Compound & Case & Theory & Remark & Energy relative to the polar Pca21 phase [meV per formula unit] \\
\hline
monoclinic (P21/c) ZrO2 with Ti on 25% of the cation sites & stress-free, one quasi-random Zr24Ti8O64 cell & HSE06 on r2SCAN+rVV10 geometries & not checked against measurements & -64.4 \\
monoclinic ZrO2, space group P21/c, with La on 6.25% and Ta on 6.25% of cation sites & cell and ions relaxed to zero stress, single Zr28La2Ta2O64 SQS cell & r2SCAN+rVV10 & not checked against measurements & -16.2 \\
C-doped t-ZrO2 (P42/nmc, 3.12% C on cation sites) & cell and ions relaxed to zero stress, single Zr31CO64 SQS cell & DFT-PBEsol & the same calculation in r2SCAN+rVV10 missed its lab check & 24.0 \\
t-Hf0.5Zr0.5O2:Ca (P42/nmc) with 9.38% Ca on the cation sublattice and 4.69% charge-compensating V_O on the O sublattice & cell and ions relaxed to zero stress, single Zr15Hf14Ca3O61 SQS cell & HSE06 on r2SCAN+rVV10 geometries & the same calculation in r2SCAN+rVV10 missed its lab check; a more distorted form of the stress-free polar phase is lower; the tetragonal cell is distorted, and is tetragonal only on average; nearer to cubic than to tetragonal & -77.9 \\
antipolar orthorhombic (Pbca) Hf0.5Zr0.5O2 with Gd on 6.25% of the cation sites and F on 3.12% of the anion sites & stress-free, one quasi-random Hf15Zr15Gd2O62F2 cell & DFT-PBEsol & not checked against measurements & -11.0 \\
Al,Ce-codoped t-HfO2 (P42/nmc) with 12.5% Al and 6.25% Ce on the cation sublattice and 3.12% of O sites vacant for charge compensation & cell and ions relaxed to zero stress, single Hf26Al4Ce2O62 SQS cell & DFT (LDA) & the same calculation in r2SCAN+rVV10 missed its lab check; the tetragonal cell is distorted, and is tetragonal only on average & -41.6 \\
monoclinic (P21/c) ZrO2 with La on 6.25% of the cation sites, Ce on 3.12% of the cation sites and compensating vacancies on 1.56% of the O sites & stress-free, one quasi-random Zr29La2CeO63 cell & DFT-PBEsol & not checked against measurements & -22.4 \\
La,Al-codoped t-HfO2 (P42/nmc) with 6.25% La and 6.25% Al on the cation sublattice and 3.12% of O sites vacant for charge compensation & cell and ions relaxed to zero stress, single Hf28La2Al2O62 SQS cell & HSE06 on r2SCAN+rVV10 geometries & the same calculation in r2SCAN+rVV10 missed its lab check; the polar phase is strongly distorted; the tetragonal cell is distorted, and is tetragonal only on average & -37.9 \\
monoclinic (P21/c) Hf0.5Zr0.5O2 with Gd on 12.5% of the cation sites, Ti on 6.25% of the cation sites and compensating vacancies on 3.12% of the O sites & stress-free, one quasi-random Hf13Zr13Gd4Ti2O62 cell & DFT-PBEsol & not checked against measurements; the polar phase is strongly distorted & -25.2 \\
antipolar Pbca phase of HfO2 with 6.25% of the cations replaced by Y, another 3.12% by Ti and 1.56% of the O atoms removed for charge compensation & cell and ions relaxed to zero stress, single Hf29Y2TiO63 SQS cell & r2SCAN+rVV10 & not checked against measurements & -18.8 \\
antipolar orthorhombic (Pbca) HfO2 with V on 12.5% of the cation sites and N on 6.25% of the anion sites & stress-free, one quasi-random Hf28V4O60N4 cell & HSE06 on r2SCAN+rVV10 geometries & not checked against measurements & 41.0 \\
antipolar orthorhombic (Pbca) HfO2 with Sc on 3.12% of the cation sites and F on 1.56% of the anion sites & stress-free, one quasi-random Hf31ScO63F cell & DFT (r2SCAN) & not checked against measurements & -14.9 \\
P21/c ZrO2 co-doped with 6.25% Al and 6.25% Y on the cation sublattice, charge-compensated by vacancies on 3.12% of O sites & cell and ions relaxed to zero stress, single Zr28Al2Y2O62 SQS cell & HSE06 on r2SCAN+rVV10 geometries & not checked against measurements; a more distorted form of the stress-free polar phase is lower & -65.1 \\
6.25 cat.% Y-doped tetragonal HfO2 (P42/nmc) with 1.56% compensating plus 3.12% uncompensated vacancies on the O sites & cell and ions relaxed to zero stress, single Hf30Y2O61 SQS cell & DFT (r2SCAN) & the same calculation in r2SCAN+rVV10 missed its lab check; an electronic state is unsure & 26.9 \\
antipolar orthorhombic (Pbca) HfO2 with Sc on 6.25% of the cation sites and Ta on 6.25% of the cation sites & stress-free, one quasi-random Hf28Sc2Ta2O64 cell & HSE06 on r2SCAN+rVV10 geometries & not checked against measurements & -11.5 \\
lutetium and tantalum co-doped tetragonal-phase ZrO2 (P42/nmc), at 3.12% and 3.12% of cation sites, respectively & cell and ions relaxed to zero stress, single Zr30LuTaO64 SQS cell & DFT (r2SCAN) & the same calculation in r2SCAN+rVV10 missed its lab check & 29.8 \\
antipolar orthorhombic (Pbca) HfO2 co-doped with 6.25 cat.% Ca and 6.25 cat.% Mo & cell and ions relaxed to zero stress, single Hf28Ca2Mo2O64 SQS cell & DFT-PBEsol & not checked against measurements & -12.4 \\
tetragonal (P42/nmc) HfO2 with Mo on 12.5% of the cation sites and compensating vacancies on 6.25% of the cation sites & stress-free, one quasi-random Hf26Mo4O64 cell & r2SCAN+rVV10 & this method missed its lab check; the tetragonal cell is distorted, and is tetragonal only on average & 1.2 \\
Gd,Si-codoped t-ZrO2 (P42/nmc) with 12.5% Gd and 6.25% Si on the cation sublattice and 3.12% of O sites vacant for charge compensation & cell and ions relaxed to zero stress, single Zr26Gd4Si2O62 SQS cell & DFT-PBEsol & the same calculation in r2SCAN+rVV10 missed its lab check; the polar phase is strongly distorted; the tetragonal cell is distorted, and is tetragonal only on average & -60.9 \\
monoclinic HfO2, space group P21/c, with La on 3.12% and Ta on 3.12% of cation sites & cell and ions relaxed to zero stress, single Hf30LaTaO64 SQS cell & DFT-PBEsol & not checked against measurements & -51.0 \\
antipolar orthorhombic (Pbca) ZrO2 with Gd on 12.5% of the cation sites and compensating vacancies on 3.12% of the O sites & stress-free, one quasi-random Zr28Gd4O62 cell & DFT (r2SCAN) & not checked against measurements; a more distorted form of the stress-free polar phase is lower & -12.5 \\
antipolar orthorhombic (Pbca) ZrO2 with Y on 6.25% of the cation sites and compensating vacancies on 1.56% of the O sites, with the dopants filling adjacent cation planes in turn, normal to the polar phase's c axis & Zr30Y2O63 supercell, cell shape and volume relaxed to zero stress & HSE06 on r2SCAN+rVV10 geometries & not checked against measurements & -4.9 \\
scandium and tantalum co-doped tetragonal-phase Hf0.5Zr0.5O2 (P42/nmc), at 6.25% and 6.25% of cation sites, respectively & cell and ions relaxed to zero stress, single Hf14Zr14Sc2Ta2O64 SQS cell & DFT (r2SCAN) & the same calculation in r2SCAN+rVV10 missed its lab check & 55.4 \\
tetragonal (P42/nmc) HfO2:La,F with La at a cation-site fraction of 12.5% and F at an anion-site fraction of 6.25% & cell and ions relaxed to zero stress, single Hf28La4O60F4 SQS cell & DFT (r2SCAN) & the same calculation in r2SCAN+rVV10 missed its lab check; the tetragonal cell is distorted, and is tetragonal only on average & 17.2 \\